We ran PBEsol on HSE06 geometries on Sr on Hf's site next to Sr on Hf's site in HfO2 (Pca21) (charge 0, spin 1, about C1 symmetry) (remark: the electron may be partly the host's own) and found that its net spin on all the Hf atoms is -0.03 electrons, its net spin on all the O atoms is 2.00 electrons and its net spin on all the Sr atoms is 0.03 electrons.